Calculated properties

r2SCAN+rVV10 run on tetragonal polymorph of Hf0.5Zr0.5O2 (P42/nmc) with 9.38% of its cation sites taken by La and 9.38% by V, fully relaxed Hf13Zr13La3V3O64 supercell, one special quasi-random structure (remark: the tetragonal cell is distorted, and is tetragonal only on average) finished: average Bader charge of La = 2.16 e, average Bader charge of Hf = 2.73 e, average Bader charge of Zr = 2.69 e, average Bader charge of V = 2.32 e, average Bader charge of O = -1.31 e